DFT results

one Br atom on free-standing graphene with one N_4V_2 centre (a divacancy whose 4 rim atoms are N), where it lands by r2SCAN+rVV10 -> distance from the sheet's mid-plane 2.47 Å, Bader charge of Br -0.22 e, magnetic moment in the PAW sphere of Br 0.48 μB, shortest distance from the guest Br to the sheet's N 2.55 Å, largest displacement of an atom of the sheet 0.44 Å, net spin moment 1 μB
one C atom on free-standing graphene with a divacancy rebuilt as three pentagons and three heptagons, where it lands by r2SCAN+rVV10 (remark: bonds of the sheet break open) -> distance from the sheet's mid-plane 0.71 Å, Bader charge of C 0.09 e, magnetic moment in the PAW sphere of C 0.48 μB, shortest distance from the guest C to the sheet's C 1.34 Å, largest displacement of an atom of the sheet 0.80 Å